First-principles data

At the PBEsol on r2SCAN geometries level, Al replacing Si (Al<sub>Si</sub>) in Ni<sub>2</sub>Si in Pnma (chemical potentials bounded by the elemental phases or spontaneous vacancy formation, competing compounds not considered) (remark: not checked against measurements) shows a solution energy (Ni-rich, Al from bulk Al) of -1.72 eV and a solution energy (Si-rich, Al from bulk Al) of 0.16 eV. According to binary-encounter-Bethe (BEB) theory on Hartree-Fock orbitals with an ωB97M-V threshold, gaseous Co(vtms)(CO)2(NO) (name: dicarbonyl(nitrosyl)(vinyltrimethylsilane)cobalt) (remark: not checked against measurements; its ionization threshold is unsure; spin-contaminated) has a total electron-impact ionization cross section at 8 eV of 0.0316 Å², a total electron-impact ionization cross section at 10 eV of 0.188 Å², a total electron-impact ionization cross section at 12 eV of 0.656 Å², a total electron-impact ionization cross section at 15 eV of 2.29 Å², a total electron-impact ionization cross section at 20 eV of 6.88 Å² and a total electron-impact ionization cross section at 30 eV of 15.0 Å².